formula	space group	case	functional	remark	VBM depth below vacuum [eV]	experiment
rhombohedral Bi2Te3	R-3m	sheet, 3 layers	r2SCAN+rVV10	-	5.23	Bi2Te3 (R-3m): ionisation energy 5.3 eV (photoemission threshold)
(001)-oriented GaAlP2 surface	P2_1/m	t_film = 12.9 Å	HSE06	-	5.40	-
(010)-oriented SrAuSbTe3 surface	P2_1/m	t_film = 11.0 Å	PBEsol	-	4.54	-
(100)-oriented zinc tantalate surface	Imm2	t_film = 11.3 Å	PBEsol	-	6.89	-
(100)-oriented In2PSb surface	C2	t_film = 10.9 Å	HSE06	-	5.16	-
(001)-oriented CsTl2NbTe4 surface	I-42m	t_film = 4.5 Å	PBEsol	-	5.33	-
AgCd2AlSe4	I-42m	(100) surface, 12.0 Å film	LDA	-	5.89	-
(010)-oriented CsAuS surface	Cmcm	t_film = 8.4 Å	HISS	doubtful: differences from other cells or methods may come from unequal k-meshes, smearings or other settings	4.77	-
HfSn4S9Se	Cm	sheet, layer count 2	HSE06+D3(BJ)	-	6.83	-
TiSnPtS6	R3	sheet, layer count 2	HSE06+D3	doubtful: the cells may differ in a second way, such as a distortion that only some of them made, so their differences needn't come from the stated change	7.03	-
CuZrF6	C2/m	(001) surface, 12.4 Å film	r2SCAN+rVV10	-	8.00	-
(010)-oriented Ca5MgS6 surface	C2/m	t_film = 11.8 Å	r2SCAN	-	4.57	-